Simulation summary

At the r²SCAN+U level, Ba2Cr7O14 [#166] shows an average Bader volume of Ba of 22.0 Å^3, an average Bader volume of Cr of 7.7 Å^3 and an average Bader volume of O of 12.0 Å^3. At the DFT (r2SCAN) level, Sc3Ni2In [#123] shows an average Bader volume of Sc of 11.6 Å^3, an average Bader volume of Ni of 21.5 Å^3 and an average Bader volume of In of 29.2 Å^3. According to DFT (r2SCAN), Rh2In9 [#14] has an average Bader volume of Rh of 20.5 Å^3 and an average Bader volume of In of 22.2 Å^3. According to r²SCAN+rVV10, Ba2Pt4SnBi3 [#115] has an average Bader volume of Ba of 26.2 Å^3, an average Bader volume of Pt of 26.4 Å^3, an average Bader volume of Sn of 22.5 Å^3 and an average Bader volume of Bi of 24.8 Å^3.